| Crystal | System | Method | Remark | Activation barrier (from the adsorbed state) [eV] | Overall barrier (largest rise from any state to a later one, desorption included) [eV] |
|---|---|---|---|---|---|
| dried amorphous SiO2, with strained, exposed Si and 1.4 free OH per nm² | reaction O-H* + InMe3 → O-InMe2* + CH4 (first ligand exchange), 1.45 nm² cell | HSE06-D3(BJ)//r²SCAN+rVV10 | r2SCAN+rVV10 missed its lab check on barriers; may bind too strongly, as part of the slab is held; one patch of a glass that a learned potential made | 0.54 | 0.54 |